rev-vdW-DF2 predicts that the reaction CCHCHCHCHC* + O* → CCHCHCHCC* + OH* on Ir(100) has a C-H distance in the transition state (breaking bond) of 1.31 Å, a H-O distance in the transition state (forming bond) of 1.38 Å, a magnitude of the transition state's imaginary frequency (rigid slab) of 1299 cm-1, a net Bader charge on the adsorbate in the transition state of -1.34 e and a zero-point correction to the forward barrier of -0.10 eV.
HSE06-D3(BJ)//r²SCAN+rVV10 with a ωB97M-V cluster correction predicts that the etch step (*O)3SiCl + H2O(g) → (*O)2SiCl(OH) + *OH (H2O breaking the Si-O back bond) on Cl-terminated α-cristobalite SiO2(101) (4.9 Cl nm⁻²) (lateral cell size: 1.63 nm²) (remark: r2SCAN+rVV10 missed its lab check on barriers) has an activation barrier (from the adsorbed state) of 1.40 eV, a transition-state energy (relative to the separated reactants) of 1.21 eV, a reverse barrier of 1.23 eV and an overall barrier (largest rise from any state to a later one) of 1.40 eV.
HSE06 on r²SCAN geometries gives an O atom (bonded to 3 Ga; 2.96 Å from the defect) at an O vacancy with one H 3.0 Å away (charge -1; as H on metal; the missing O was bonded to 3 Ga; the metals nearest to the vacant site are Ga at 1.5 Å, Ga at 1.8 Å, Ga at 2.3 Å, Ga at 3.2 Å and Ga at 3.5 Å) in non-crystalline Ga2O3 (remark: such values missed their lab check; a learned potential made the glass; metals trap two of the electrons) a quadrupole coupling C_Q of ¹⁷O of 6.09 MHz.
LAK on r²SCAN geometries predicts that a Zn atom (neighbours O at 2.00 and 2.08 Å; H at 1.72 Å; nearest metal Zn at 2.65 Å; 1.62 Å from the defect) at an O vacancy holding one H (charge -1; as H on metal; the missing O was bonded to 4 Zn; nearest metals Zn at 1.6 Å, Zn at 1.8 Å, Zn at 1.8 Å, Zn at 2.5 Å and Zn at 3.4 Å) in amorphous GaZnO_x (Ga/Zn = 1/5) (remark: such values missed their lab check; a learned potential made the glass; metals trap two of the electrons, and in HSE06 such forms are almost never as stable as charge +1) has a quadrupole coupling C_Q of ⁶⁷Zn of -13.2 MHz and a field-gradient asymmetry η of 0.62.
RPBE on r²SCAN+rVV10 geometries predicts that a short-circuited Mo(001)/Hf0.5Zr0.5O2(001)/Mo(001) capacitor with the film in the ferroelectric Pca2_1 phase (film: 8 cation layers, ordered alloy, single domain, electrodes: BCC Mo strained to film, interfaces: abrupt, polarization reference: cubic fluorite) (remark: not checked against measurements; the electrode is strained by up to 5.6%) has an out-of-plane electric field in the film (negative if it opposes the polarization) of 2.3 MV/cm.
ωB97M-V/C-PCM//B3LYP-D4 predicts that the aqueous cleavage of the Si-O bond of Si(CF3)(OH)2-OSiH3 (a cluster model of a low-k film or a silane's monolayer) by acid hydrolysis with H3O⁺ (3 further explicit waters, etchant at 1 mol/L, associative path) (remark: this method missed its lab check; the change with temperature is unreliable; probably too high, as the hydronium must stay beside the bond) has a log10 of the Eyring rate per bond in s⁻¹ (80 °C, 1 mol/L of etchant) of -2.2 and a log10 of the Eyring rate per bond in s⁻¹ (160 °C, 1 mol/L of etchant) of -1.5.
rev-vdW-DF2 gives the Si3H8 adsorbate on the Si termination of TaSi2(10-12) with an existing N(CH3)2 adlayer (3.9 N(CH3)2 nm⁻²) (periodic surface cell of 1.53 square nanometres) (remark: an adsorbed state may be short-lived; it may split as it lands) a longest Si-H bond length within the adsorbate of 1.50 Å and a Si-Si bond length within the adsorbate of 2.35 Å.
DD-PBE0 on HSE06 geometries predicts that the (Si_Hf–Sr_Hf) defect complex in ordered Hf0.5Zr0.5O2 (space group #7) (polar orthorhombic phase, Hf and Zr in alternate (001) planes, charge -1, spin 1/2, about C1 symmetry, nucleus: O with 1 O at 2.07 Å, 1 Hf at 2.14 Å and 2 Zr at 2.15 to 2.27 Å, with the most spin) (remark: this charge is never the stable one) has an isotropic ¹⁷O hyperfine coupling a of -75.2 MHz, an axial ¹⁷O hyperfine coupling b (A∥ = a + 2b) of -93.7 MHz, a quadrupole coupling eQVzz/h of ¹⁷O of -9.42 MHz and a net spin on the atom (in its Voronoi cell) of 0.587 electrons.
r²SCAN with semicore states gives an O atom (bonded to 4 In at 2.08 to 2.24 Å) in amorphous InGaO_x (In/Ga = 2/1) (defect-free, melt-quenched sample 5) (remark: such values missed their lab check; a learned potential made the glass) a quadrupole coupling C_Q of ¹⁷O of 2.31 MHz.
optB86b-vdW predicts that a bilayer of WSSe (S-W-Se from the bottom) on WSSe (Se-W-S from the bottom) in AbA BcB stacking (at -2% biaxial strain, sites lettered from the bottom, anions in capitals) (remark: not checked against measurements; sensitive to the choice of valence shells) has an interlayer spacing between the facing atomic planes of 3.055 Å.
r²SCAN+rVV10 on r²SCAN geometries gives the recoil ejection of HfCl from the surface of reconstructed bare monoclinic HfO2(001) with O then replaced by 2 Cl at 0.9 per nm² (recoil group: whole HfCl, direction: outward normal, Hf-O bonds to surface: 4, depth of group's Hf below highest atom: 1.77 Å, cell: 1.06 nm², temperature: 0 K) (remark: not checked against measurements) a frozen-atom removal energy (to take neutral HfCl far away with every atom frozen) of 19.19 eV.
rev-vdW-DF2 predicts that the band of the O-H stretch of hydrogen-bonded OH bonded to two Al and Ti (the higher in wavenumber of 2 such; one mode per cell) at the reacting site after the step O-SiMe3* + TiCl4 → O-TiCl3* + SiMe3Cl (earlier: SiMe3(NMe2) binds at O-H and loses NMe2 as HNMe2) on hydroxylated α-Al2O3(0001) with a bridging OH density of 15.3 nm⁻² (slab model with a cell area of 1.4 nm²) (remark: not checked against measurements; the product may have lower forms) has an infrared intensity (per cell, field normal to the surface) of 3.0 km/mol.
DFT-HSE06 predicts that the (Cl_C–Ti_Si) defect complex in 4H-SiC (lowest-energy configuration for each charge state) (remark: not checked against measurements) has a change in formation energy at a hydrostatic volume change of -1.5% (charge +2, Fermi level at the valence band top) of 332 meV, a change in formation energy at a hydrostatic volume change of +1.5% (charge +2, Fermi level at the valence band top) of -327 meV, a change in formation energy at -2% biaxial strain in the (001) plane (charge +2, Fermi level at the valence band top) of 1230 meV, a change in formation energy at +2% biaxial strain in the (001) plane (charge +2, Fermi level at the valence band top) of -876 meV, a change in formation energy at -1% strain under uniaxial stress along [100] in the most favourable orientation (charge +2, Fermi level at the valence band top) of 328 meV and a change in formation energy at +1% strain under uniaxial stress along [100] in the most favourable orientation (charge +2, Fermi level at the valence band top) of -155 meV.
ωB97M-V/SMD//B3LYP-D4 predicts that the aqueous-phase oxidation of SiH(OH)2-GeH3 (a model cluster for SiGe) with H2SO5 at the Si-Ge bond (1 mol dm⁻³ preassociated etchant, 3 further water molecules treated explicitly, oxidation in more than one elementary step) (remark: this method missed its lab check; ωB97M-V's barriers for Ge and SiGe are far above those from measured etch rates) has a Gibbs energy barrier at 25 °C (largest rise from the reactants or any minimum reached first) of 79.7 kJ/mol and a log10 of the Eyring rate per bond in s⁻¹ (25 °C, 1 mol/L of preassociated etchant) of -1.2.
RPBE + harmonic transition-state theory on rescaled r²SCAN geometries and vibrations gives diffusion of interstitial Br in AlNi3 (space group #221) (via a kick-out step in which Br replaces a lattice Ni atom) (remark: not checked against measurements; run without spin, though r2SCAN would give the crystal moments; the small cell strains the interstitial, raising its energy; the small cell strains the saddle, raising its energy; most of the impurity would be trapped at vacancies, so a measured diffusivity would be lower) a log10 of the diffusivity in m²/s (100 °C) of -15.0, a log10 of the diffusivity in m²/s (400 °C) of -11.3, a log10 of the diffusivity in m²/s (800 °C) of -9.5, an activation energy of diffusion (Arrhenius slope at 400 °C) of 0.62 eV and a log10 of the diffusion prefactor D0 in m²/s (400 °C) of -6.6.
optB88-vdW//rev-vdW-DF2 gives the surface dissociation step Hf(NH2)Cl2* + * → Hf(NH)Cl2* + H* on Hf/N-terminated HfN(100) (remark: this method puts whole depositions too far uphill) a reaction energy (each species adsorbed separately) of -0.45 eV.
harmonic transition-state theory on RPBE//rev-vdW-DF2 gives the reaction Al(N(CH3)2)3* → Al(N(CH3)2)2* + N(CH3)2* on Al-terminated θ-CuAl2(001) precovered with 2.2 acac per nm² (1.83 nm² cell, acac: acetylacetonate) (remark: the surface itself rearranges; the layer rearranges into a higher form than its reference, and a lower one may exist; the layer has a lower arrangement that the search missed; may be too fast, as any rise to the separated fragments isn't counted; the reactant is unbound in this method, so this means little) a log10 of the forward rate constant in s⁻¹ (200 °C) of 3.7, a log10 of the forward rate constant in s⁻¹ (300 °C) of 5.3 and a log10 of the forward rate constant in s⁻¹ (400 °C) of 6.5.
DFT-PBEsol gives the band of the Si-H stretch of SiH bonded to two Ge and Si (one mode per cell) at the reacting site after the step SiH2Cl2(g) → SiHCl2* + H* (at the two atoms of one dimer (bare Si and bare Si)) on clean 2×1-reconstructed Si0.5Ge0.5(001) surface (slab model with a cell area of 2.5 nm²) (remark: not checked against measurements; the product may have lower forms) an infrared intensity (per cell, field normal to the surface) of 7.9 km/mol.
BEEF-vdW on rev-vdW-DF2 geometries gives an ordered monolayer of the carboxylic acid C12H22O2 (R-COOH → RCOO* + ½ H2, R = undec-10-enyl) on unmodified tantalum (110) (areal density 4.35 nm⁻², 1-molecule supercell) (remark: this kind of calculation missed its lab check; such changes were mostly too negative; a carboxylate has bent over, and binds through its carbon too) a change in work function on coating of -1.17 eV.
LAK on r²SCAN geometries predicts that a Ga atom (bonded to 4 O at 1.82 to 1.87 Å) in amorphous In-Ga oxide (In:Ga = 3:1) (defect-free, quenched sample 6) (remark: such values missed their lab check; a learned potential made the glass) has a quadrupole coupling C_Q of ⁷¹Ga of -6.1 MHz.
ωB97M-V/SMD//B3LYP-D4 gives the aqueous oxidation of the Si-H bond of SiH(CH3)2-H (a cluster model of hydrogen-rich SiC or SiCO) by peracetic acid (extra explicit H2O: 3, etchant: 1 mol/L, mechanism: one-step oxidation) (remark: this method missed its lab check; probably too high, as this functional overestimates saddles with a long O-O bond) an electronic energy of the transition state relative to the separated reactants (Si-O forms, H-O forms, Si-H breaks, O-O breaks and 2 H transfers) of 97.0 kJ/mol.
HSE06 on r²SCAN geometries predicts that an O atom (bonded to 3 In; 2.95 Å from the defect) at two interstitial H from a split H2 (charge 0; as one H on metal and a hydroxyl; the metals nearest to either H are In at 1.7 Å, In at 2.7 Å, In at 2.8 Å, In at 2.9 Å and In at 3.2 Å) in non-crystalline In2O3 (remark: such values missed their lab check; a learned potential made the glass; includes a lasting rearrangement of the glass) has a quadrupole coupling C_Q of ¹⁷O of 4.73 MHz.
LAK on r²SCAN geometries predicts that an O atom (bonded to 4 In at 2.13 to 2.34 Å) in amorphous In-Zn oxide (In:Zn = 1:1) (defect-free, quenched sample 6) (remark: such values missed their lab check; a learned potential made the glass) has a quadrupole coupling C_Q of ¹⁷O of -2.64 MHz.
RPBE//rev-vdW-DF2 predicts that the reaction Mo(CH2CHCH2)Cp(CO)2* → Mo(CH2CHCH)Cp(CO)2* + H* on Mo(110) precovered with 4.6 NH per nm² (periodic surface cell of 1.75 square nanometres) (remark: the barrier may be too high, as the path starts above the reactants' lowest state) has an activation barrier from the adsorbed reactant of 1.11 eV, an energy of the transition state relative to the gas-phase reactant of -0.64 eV and an energy of the transition state less that on the clean surface, both relative to the gas of 0.83 eV.